Simulation summary

In₂AlP₂As (P3m1), under biaxial strain of +1.6% in the (0001) plane, other dimensions fixed / hybrid DFT (HSE06) / calculated band gap E_g: 1.27 eV
InCuFe2S4 (I-42m) / vdW-DF2 / magnetic moment: 0.00 μB per atom
Hf₃S₄Te₂ (C2/m) / HSE06+D3(BJ) / electronic density of states near the Fermi level (within about 0.2 eV): 0.075 states/eV per atom
Ti₂MnAu₂CoAl₂ (P-4m2) / N12 / ΔE_f: -0.34 eV per atom
CSi₅ (P2/c) / GFN1-xTB (tight binding) / volume: 17.8 Å³ per atom
SrCu4Sn (F-43m) / DFT (LDA) (remark: doubtful: it includes the strain energy of another functional's geometry) / ΔE_f: -0.13 eV per atom
RhPbS (P2₁/c) / PET-MAD-S 1.6 (machine-learned potential) / lowest ω_opt(Γ) (< 0 if imaginary): 61.34 cm⁻¹
C6FI2N3O6 (C2), at 1 GPa / HISS (remark: doubtful) / electron effective mass m*: 6.45 m_e